DFT results

| Formula | Case | Functional | Remark | Result |
|---|---|---|---|---|
| cobalt at a Σ = 27 (115)[1-10] symmetrical tilt boundary in an fcc copper bicrystal | 1 solute atom per 1.00 nm² | RPBE | only its sign in r2SCAN was checked against measurements | Rice-Wang change in the work of separation per solute atom (negative if embrittling) (solute at its most stable site on either fracture surface) -0.08 eV |
| Ta at the Σ13 symmetric tilt grain boundary of bcc Mo with boundary plane (431) and tilt axis [-111] | 1 solute atom per 1.01 nm² | r²SCAN | only its sign was checked against measurements | Rice-Wang change in the work of separation per solute atom (negative if embrittling) (solute at its most stable site on either fracture surface) 0.23 eV; change in the work of separation per area (solute at its most stable site on either fracture surface) 0.04 J/m² |
| Cl substituting for Ti at the coincidence interface of C54 TiSi2(001) with Si-terminated 3C-SiC(111) | 1 solute per 0.59 nm², 3:7 surface-cell coincidence, twist 10.7°, SiC strain 1.6% and 1%, axes set so that a < b < c | r²SCAN | this method missed its lab check; an idealized interface, with no sites tried inside the SiC; the two sides sheared, so it depends on the coverage | Rice-Wang change in the work of separation per solute atom (negative if embrittling) (solute on the TiSi2 fracture surface) -2.39 eV; change in the work of separation per area (solute on the TiSi2 fracture surface) -0.65 J/m² |
| Cl substituting for Si at the coincidence interface of B20 CoSi(001) with Ti(0001) | one solute per 1.15 nm² of interface, lattice-matched at 6:15 surface cells with a 0° twist, mismatch strain of 3.4% and -0.5% taken up by Ti | r²SCAN | this method missed its lab check; an idealized interface, with no sites tried inside the Ti; the partner has distorted; a lower structure may exist; a lower, rearranged form isn't counted; the host has moments that may be an artifact; the interface was relaxed in a higher electronic state; the conductor would break within itself first | Rice-Wang change in the work of separation per solute atom (negative if embrittling) (solute on the CoSi fracture surface) -1.37 eV; change in the work of separation per area (solute on the CoSi fracture surface) -0.19 J/m² |
| Mn at the coincidence interface of Cu(111) with Al-terminated wurtzite AlN(0001) | one solute atom per 0.72 nm², matched at 13:9 surface cells, rotated by 13.9°, AlN strained by -2.2% and -2.2% | PBEsol | the same calculation in r2SCAN missed its lab check; an idealized interface, with no sites tried inside the AlN; the host has moments that may be an artifact; the conductor would break within itself first | Rice-Wang change in the work of separation per solute atom (negative if embrittling) (solute on the Cu fracture surface) 0.13 eV |
| Mn substituting for Al at the Σ5 (210)[001] symmetric tilt grain boundary in L12 Al3Sc | one solute atom per 1.12 nm² | PBEsol | not checked against measurements | Rice-Wang change in the work of separation per solute atom (negative if embrittling) (solute left where the cleavage finds it) 1.51 eV |
| fluorine interstitial at the coincident-site interface joining RuAl(110) to the N-terminated TiN(111) face | 1 solute per 1.64 nm², 13:21 surface unit cell match, twist angle 11.3°, TiN strain 1.7% and -1.2% | r²SCAN | this method missed its lab check; an idealized interface, with no sites tried inside the TiN; a lower, rearranged form isn't counted; the host has moments that may be an artifact | Rice-Wang change in the work of separation per solute atom (negative if embrittling) (solute on the RuAl fracture surface) -2.80 eV; change in the work of separation per area (solute on the RuAl fracture surface) -0.27 J/m² |
| Sb substituting for Si at the Σ5 (210)[001] symmetric tilt grain boundary in fluorite NiSi2 | one solute atom per 1.30 nm² | RPBE | not checked against measurements; the cut leaves faces that lie above the crystal's plain ones | Rice-Wang change in the work of separation per solute atom (negative if embrittling) (solute at its most stable site on either fracture surface) -1.20 eV |
| Ru(0001)/β-Si3N4(0001) CSL heterointerface containing Mo | 1 solute per 1.58 nm², 25:3 surface unit cell match, twist angle 30°, Si3N4 strain 2.6% and 2.6% | RPBE | the same calculation in r2SCAN missed its lab check; an idealized interface, with no sites tried inside the Si3N4 | Rice-Wang change in the work of separation per solute atom (negative if embrittling) (solute on the Ru fracture surface) 0.07 eV |
| interstitial H at the tetragonal MoSi2(110)/Ti-terminated TiN(111) interface | 1 solute per 0.71 nm², 4:9 surface unit cell match, twist angle 0.1°, TiN strain 0.9% and 0.6% | r²SCAN | this method missed its lab check; an idealized interface, with no sites tried inside the TiN; the conductor would break within itself first | Rice-Wang change in the work of separation per solute atom (negative if embrittling) (solute on the TiN fracture surface) -1.23 eV; change in the work of separation per area (solute on the TiN fracture surface) -0.28 J/m² |
| Ti→Rh substitution (Ti in place of Rh) at the Σ3 (111)[1-10] symmetric tilt GB in CsCl-structure RhAl | 1 solute atom per 0.61 nm² | r²SCAN | not checked against measurements; the fracture surfaces are metastable | Rice-Wang change in the work of separation per solute atom (negative if embrittling) (solute left where the cleavage finds it) -0.75 eV; change in the work of separation per area (solute left where the cleavage finds it) -0.20 J/m²; free-surface segregation energy from a substitutional site in bulk RhAl (negative if bound) (solute left where the cleavage finds it) -1.94 eV |
| C on the Si site at the (110) twin boundary in MnP-type NiSi | 1 solute atom per 0.68 nm² | PBEsol | not checked against measurements; the fracture surfaces are metastable | Rice-Wang change in the work of separation per solute atom (negative if embrittling) (solute left where the cleavage finds it) -0.45 eV |
| NiAl (CsCl prototype), Σ5 (310)[001] symmetric tilt GB, Cu on Al site | 1 solute atom per 0.78 nm² | PBEsol | not checked against measurements | Rice-Wang change in the work of separation per solute atom (negative if embrittling) (solute at its most stable site on either fracture surface) 0.26 eV |
| silver at the coincidence-lattice interface of copper (111) with the oxygen-terminated (0001) face of α-quartz SiO2 | 1 solute per 0.66 nm², 4:1 surface unit cell match, twist angle 0°, SiO2 strain 2.8% and 2.8% | PBEsol | the same calculation in r2SCAN missed its lab check; an idealized interface, with no sites tried inside the SiO2; the conductor would break within itself first; the bare oxygen-rich face may have a lower form | Rice-Wang change in the work of separation per solute atom (negative if embrittling) (solute on the Cu fracture surface) -0.57 eV |
| B at the bcc W Σ5 (210)[001] symmetric tilt GB | 1 solute atom per 0.90 nm² | PBEsol | only its sign in r2SCAN was checked against measurements | Rice-Wang change in the work of separation per solute atom (negative if embrittling) (solute at its most stable site on either fracture surface) 0.33 eV |
| Ir (fcc) sigma-3 (112)[1-10] symmetric tilt grain boundary containing Cl | 1 solute atom per 0.72 nm² | RPBE | only its sign in r2SCAN was checked against measurements | Rice-Wang change in the work of separation per solute atom (negative if embrittling) (solute at its most stable site on either fracture surface) -5.17 eV |
| interstitial C at the coincidence interface of tetragonal MoSi2(110) with Si-terminated 3C-SiC(111) | one solute atom per 0.71 nm², matched at 4:9 surface cells, rotated by 0.1°, SiC strained by -2% and -2.3% | PBEsol | the same calculation in r2SCAN missed its lab check; an idealized interface, with no sites tried inside the SiC; includes a transfer of charge that parted faces wouldn't have | Rice-Wang change in the work of separation per solute atom (negative if embrittling) (solute on the SiC fracture surface) -0.17 eV |
| O segregant at the N-terminated Ir(111)/WC-type TaN(0001) coincidence interface | 1 solute per 1.02 nm², 16:13 surface unit cell match, twist angle 13.9°, TaN strain 2.7% and 2.7% | PBEsol | the same calculation in r2SCAN missed its lab check; an idealized interface, with no sites tried inside the TaN; the fracture surfaces are metastable | Rice-Wang change in the work of separation per solute atom (negative if embrittling) (solute on the Ir fracture surface) -1.97 eV |
| Ti at the coincidence interface of Mo(110) with Ta-terminated WC-type TaN(0001) | one solute atom per 1.05 nm², matched at 15:14 surface cells, rotated by 0.4°, TaN strained by 1.4% and -0.7% | PBEsol | the same calculation in r2SCAN missed its lab check; an idealized interface, with no sites tried inside the TaN | Rice-Wang change in the work of separation per solute atom (negative if embrittling) (solute on the TaN fracture surface) 0.96 eV |
| Al at the coincidence interface of Rh(111) with bcc Ta(110) | one solute per 0.75 nm² of interface, lattice-matched at 6:5 surface cells with a 19.5° twist, mismatch strain of -0.4% and -2.4% taken up by Ta | PBEsol | the same calculation in r2SCAN missed its lab check; an idealized interface, with no sites tried inside the Ta; the conductor would break within itself first | Rice-Wang change in the work of separation per solute atom (negative if embrittling) (solute on the Ta fracture surface) 1.90 eV |
| interstitial O at the coincidence interface of tetragonal MoSi2(110) with β-Si3N4(0001) | one solute atom per 0.53 nm², matched at 3:1 surface cells, rotated by 29.9°, Si3N4 strained by 3.1% and 2.8% | PBEsol | the same calculation in r2SCAN missed its lab check; an idealized interface, with no sites tried inside the Si3N4; the fracture surfaces are metastable | Rice-Wang change in the work of separation per solute atom (negative if embrittling) (solute on the MoSi2 fracture surface) -0.79 eV |
| Cl replacing Si at the (011) twin boundary in C54-phase TiSi2 | Γ = 1/1.13 atoms/nm², orthorhombic axes labelled so that a < b < c | r²SCAN | not checked against measurements; the fracture surfaces are metastable | Rice-Wang change in the work of separation per solute atom (negative if embrittling) (solute at its most stable site on either fracture surface) -3.96 eV; change in the work of separation per area (solute at its most stable site on either fracture surface) -0.56 J/m²; free-surface segregation energy from a substitutional site in bulk TiSi2 (negative if bound) (solute at its most stable site on either fracture surface) -4.06 eV |
| interstitial C at the tetragonal WSi2(110)/Si-terminated 3C-SiC(111) coincidence interface | 1 solute per 0.71 nm², 4:9 surface unit cell match, twist angle 0.2°, SiC strain -1.7% and -2.5% | RPBE | the same calculation in r2SCAN missed its lab check; an idealized interface, with no sites tried inside the SiC; includes a transfer of charge that parted faces wouldn't have | Rice-Wang change in the work of separation per solute atom (negative if embrittling) (solute on the SiC fracture surface) -0.22 eV |
| S substituting for Al at the coincidence interface of Al-terminated θ-CuAl2(001) with Ti(0001) | one solute atom per 1.08 nm², matched at 3:15 surface cells, rotated by 15°, Ti strained by 0.1% and -3.6% | RPBE | the same calculation in r2SCAN missed its lab check; an idealized interface, with no sites tried inside the Ti; the partner has distorted; a lower, rearranged form isn't counted; the interface was relaxed in a higher electronic state; the conductor would break within itself first | Rice-Wang change in the work of separation per solute atom (negative if embrittling) (solute on the Ti fracture surface) -1.69 eV |
| Si impurity at the Σ5 (210)[001] symmetric tilt grain boundary in face-centered cubic Rh | 1 solute atom per 0.81 nm² | r²SCAN | only its sign was checked against measurements; the host has moments that may be an artifact | Rice-Wang change in the work of separation per solute atom (negative if embrittling) (solute at its most stable site on either fracture surface) -0.23 eV; change in the work of separation per area (solute at its most stable site on either fracture surface) -0.05 J/m² |
| interstitial C at the coincidence interface of Al-terminated θ-CuAl2(001) with TiN(001) | 1 solute per 0.72 nm², 1:4 surface unit cell match, twist angle 0°, TiN strain 0.3% and 0.3% | r²SCAN | this method missed its lab check; an idealized interface, with no sites tried inside the TiN | Rice-Wang change in the work of separation per solute atom (negative if embrittling) (solute on the TiN fracture surface) 0.89 eV; change in the work of separation per area (solute on the TiN fracture surface) 0.20 J/m² |
| W at the Mo(110)/Ti(0001) coincidence interface | one solute per 1.05 nm² of interface, lattice-matched at 15:14 surface cells with a 0.4° twist, mismatch strain of 1.4% and -0.6% taken up by Ti | r²SCAN | this method missed its lab check; an idealized interface, with no sites tried inside the Ti; the partner has distorted; a lower, rearranged form isn't counted; the host has moments that may be an artifact | Rice-Wang change in the work of separation per solute atom (negative if embrittling) (solute on the Ti fracture surface) 3.07 eV; change in the work of separation per area (solute on the Ti fracture surface) 0.47 J/m² |
| Zn at the (10-11)[1-210] symmetric tilt grain boundary of hcp Ru | 1 solute atom per 0.66 nm² | PBEsol | only its sign in r2SCAN was checked against measurements | Rice-Wang change in the work of separation per solute atom (negative if embrittling) (solute at its most stable site on either fracture surface) -1.00 eV |
| Bi impurity at the Σ5 (310)[001] symmetric tilt grain boundary in face-centered cubic Au | 1 solute atom per 0.54 nm² | r²SCAN | only its sign was checked against measurements | Rice-Wang change in the work of separation per solute atom (negative if embrittling) (solute at its most stable site on either fracture surface) -0.79 eV; change in the work of separation per area (solute at its most stable site on either fracture surface) -0.24 J/m² |
| Co substituting for Ru at the metastable form of the coincidence interface of RuAl(110) with O-terminated α-quartz SiO2(0001) | one solute atom per 1.26 nm², matched at 10:6 surface cells, rotated by 0°, SiO2 strained by 1.1% and -1% | r²SCAN | this method missed its lab check; an idealized interface, with no sites tried inside the SiO2; the partner has distorted; the clean interface may be only metastable; the host has moments that may be an artifact; the interface was relaxed in a higher electronic state; the conductor would break within itself first; the fracture surfaces are metastable; the bare oxygen-rich face may have a lower form | Rice-Wang change in the work of separation per solute atom (negative if embrittling) (solute on the RuAl fracture surface) 0.62 eV; change in the work of separation per area (solute on the RuAl fracture surface) 0.08 J/m² |
| phosphorus at the coincidence-lattice interface of molybdenum (110) with the nitrogen-terminated (111) face of TiN | 1 solute per 0.98 nm², 14:13 surface unit cell match, twist angle 0.8°, TiN strain 0.2% and -2.7% | PBEsol | the same calculation in r2SCAN missed its lab check; an idealized interface, with no sites tried inside the TiN; the fracture surfaces are metastable | Rice-Wang change in the work of separation per solute atom (negative if embrittling) (solute on the Mo fracture surface) -1.61 eV |
| B_Si at the (211) twin boundary in C11b MoSi2 | 1 solute atom per 0.85 nm² | RPBE | not checked against measurements | Rice-Wang change in the work of separation per solute atom (negative if embrittling) (solute at its most stable site on either fracture surface) 0.48 eV |